- Sb2SeTe2, two-dimensional (2D) nanosheet, biaxially strained in plane by +1%: PBE mean distance to the nearest neighbour 2.985 Å, height between the outermost atoms 7.212 Å, shortest distance from Se to its first shell of neighbours 2.850 Å, longest distance from Se to its first shell of neighbours 2.850 Å
- TiTaMo (Imma, #74), [100], [001] shear strain component = +5.4%: PBEsol mean distance to the nearest neighbour 2.683 Å, shortest distance from Ti to its first shell of neighbours 2.545 Å, longest distance from Ti to its first shell of neighbours 2.660 Å
- wurtzite InAs, (11-20) biaxial strain, ε∥ = +1%, ε⊥ = 0: PBEsol mean distance to the nearest neighbour 2.650 Å, shortest distance from As to its first shell of neighbours 2.650 Å, longest distance from As to its first shell of neighbours 2.665 Å
- CdHg3Se2Te2 (Pm, #6), (001) biaxial strain, ε∥ = -3.6%, ε⊥ = 0: PBEsol mean distance to the nearest neighbour 2.631 Å, shortest distance from Te to its first shell of neighbours 2.690 Å, longest distance from Te to its first shell of neighbours 2.830 Å
- Ni4SiGe3 (Pm, #6), (010) biaxial strain, ε∥ = +2.4%, ε⊥ = 0: PBE mean distance to the nearest neighbour 2.368 Å, shortest distance from Si to its first shell of neighbours 2.304 Å, longest distance from Si to its first shell of neighbours 2.494 Å
- hexagonal LiIO3, (0001) biaxial strain, ε∥ = +2%, ε⊥ = 0: PBE mean distance to the nearest neighbour 1.888 Å, shortest distance from I to its first shell of neighbours 1.835 Å, longest distance from I to its first shell of neighbours 1.835 Å
- Ga4N2PAs (Pm, #6), (010) biaxial strain, ε∥ = +2.4%, ε⊥ = 0: PBEsol mean distance to the nearest neighbour 2.099 Å, shortest distance from P to its first shell of neighbours 2.279 Å, longest distance from P to its first shell of neighbours 2.449 Å
- Sr2HfSnO6 (C2/m), +2% biaxial strain in the (001) plane, other dimensions held: PBE mean distance to the nearest neighbour 2.197 Å, shortest distance from Hf to its first shell of neighbours 2.102 Å, longest distance from Hf to its first shell of neighbours 2.109 Å
- In3Sb3Se4Te5 (P1, #1), constrained to the Bi3Sb3Se4Te5 lattice: PBE+D3(BJ) mean distance to the nearest neighbour 2.876 Å, mean distance from the In site to its 6 nearest neighbours 2.958 Å
- Zr2CoNiIn (Cmmm, #65), (001) biaxial strain, ε∥ = +1.5%, ε⊥ = 0: PBEsol mean distance to the nearest neighbour 2.656 Å, shortest distance from Zr to its first shell of neighbours 2.611 Å, longest distance from Zr to its first shell of neighbours 2.742 Å
- LiSi2N3 (Cmc21, #36), [100], [001] shear strain component = +1.12%: LDA mean distance to the nearest neighbour 1.761 Å, shortest distance from Li to its first shell of neighbours 2.028 Å, longest distance from Li to its first shell of neighbours 2.169 Å
- Ag2Cu3Se4 (P-43m, #215), (001) biaxial strain, ε∥ = +1.6%, ε⊥ = 0: PBEsol mean distance to the nearest neighbour 2.512 Å, shortest distance from Se to its first shell of neighbours 2.510 Å, longest distance from Se to its first shell of neighbours 2.514 Å
- W3GeO8 (Pmmm, #47), constrained to the Sn3GeO8 lattice: r2SCAN mean distance to the nearest neighbour 1.965 Å, mean distance from the W site to its 6 nearest neighbours 2.036 Å
- Nb5MoN6 (Amm2), +2% uniaxial strain along [010], other dimensions held: PBE mean distance to the nearest neighbour 2.200 Å, shortest distance from Nb to its first shell of neighbours 2.192 Å, longest distance from Nb to its first shell of neighbours 2.249 Å
- InLiO (P4/mmm), +1.5% biaxial strain in the (001) plane, other dimensions held: PBEsol mean distance to the nearest neighbour 2.170 Å, shortest distance from Li to its first shell of neighbours 2.140 Å, longest distance from Li to its first shell of neighbours 2.140 Å
- Ga3AlN3P (P3m1, #156), [0001], [1-100] shear strain component = +4.5%: PBEsol mean distance to the nearest neighbour 1.977 Å, shortest distance from N to its first shell of neighbours 1.887 Å, longest distance from N to its first shell of neighbours 2.018 Å
- Pb3Ti2O7 (I4/mmm, #139), constrained to the Pb3Zr2O7 lattice: PBEsol mean distance to the nearest neighbour 2.161 Å, mean distance from the Ti site to its 6 nearest neighbours 2.024 Å
- ScInSi2O7 (C2, #5), (010) biaxial strain, ε∥ = +2%, ε⊥ = 0: PBEsol mean distance to the nearest neighbour 1.735 Å, shortest distance from Si to its first shell of neighbours 1.634 Å, longest distance from Si to its first shell of neighbours 1.659 Å
- ZrHf3O8 (Cmmm), on the lattice of ZrTi3O8: PBEsol mean distance to the nearest neighbour 1.983 Å, mean distance from the Hf site to its 6 nearest neighbours 1.991 Å
- HfMoO5 (I4mm, #107), constrained to the VMoO5 lattice: r2SCAN mean distance to the nearest neighbour 1.785 Å, mean distance from the Hf site to its 5 nearest neighbours 1.903 Å
- InSbSeTe2, two-dimensional (2D) nanosheet, constrained to the BiSbSeTe2 lattice: PBE mean distance to the nearest neighbour 2.967 Å, height between the outermost atoms 6.747 Å, mean distance from the In site to its 6 nearest neighbours 2.970 Å
- MgSiN2 (P3m1, #156), constrained to the MgGeN2 lattice: PBE mean distance to the nearest neighbour 1.838 Å, mean distance from the Si site to its first shell of neighbours 1.668 Å
- Ti3Hf2CrN6 (P-6), on the lattice of Ti3CrMo2N6: PBEsol (remark: doubtful) mean distance to the nearest neighbour 1.985 Å, mean distance from the Hf site to its 6 nearest neighbours 2.130 Å
- NbPtS4 (P2/m, #10), constrained to the VPtS4 lattice: PBE+D3(BJ) mean distance to the nearest neighbour 2.414 Å, mean distance from the Nb site to its 6 nearest neighbours 2.452 Å
- V2SeTe3 (P3m1, #156), constrained to the Mo2SeTe3 lattice: rev-vdW-DF2 mean distance to the nearest neighbour 2.628 Å, mean distance from the V site to its 6 nearest neighbours 2.647 Å
- NiAs-type NiTe (P63/mmc), -3% uniaxial strain along [0001], other dimensions held: PBEsol mean distance to the nearest neighbour 2.564 Å, shortest distance from Te to its first shell of neighbours 2.615 Å, longest distance from Te to its first shell of neighbours 2.615 Å
- Pt2SSe3 (P3m1, #156), under uniaxial strain of +2.4% in the [11-20] direction, other dimensions fixed: PBE+D3(BJ) mean distance to the nearest neighbour 2.488 Å, shortest distance from Pt to its first shell of neighbours 2.441 Å, longest distance from Pt to its first shell of neighbours 2.534 Å
- MnOsPtGa (R3m, #160), under uniaxial strain of +4.5% in the [0001] direction, other dimensions fixed: PBE mean distance to the nearest neighbour 2.656 Å, shortest distance from Os to its first shell of neighbours 2.651 Å, longest distance from Os to its first shell of neighbours 2.805 Å
- CsBSe3 (P21/c, #14), under uniaxial strain of -3% in the [010] direction, other dimensions fixed: PBEsol mean distance to the nearest neighbour 2.348 Å, shortest distance from Cs to its first shell of neighbours 3.545 Å, longest distance from Cs to its first shell of neighbours 3.942 Å
- NbWS2Se2, two-dimensional (2D) nanosheet, biaxially strained in plane by -0.75%: PBEsol mean distance to the nearest neighbour 2.457 Å, height between the outermost atoms 3.410 Å, shortest distance from Se to its first shell of neighbours 2.535 Å, longest distance from Se to its first shell of neighbours 2.559 Å
- Ag5CuSn2 (Pmm2), -3% biaxial strain in the (010) plane, other dimensions held: PBE mean distance to the nearest neighbour 2.870 Å, shortest distance from Cu to its first shell of neighbours 2.847 Å, longest distance from Cu to its first shell of neighbours 2.974 Å
- Hf3Zr3Al6C10 (P-3m1, #164), under uniaxial strain of -3% in the [0001] direction, other dimensions fixed: PBEsol mean distance to the nearest neighbour 2.110 Å, shortest distance from Al to its first shell of neighbours 1.919 Å, longest distance from Al to its first shell of neighbours 2.038 Å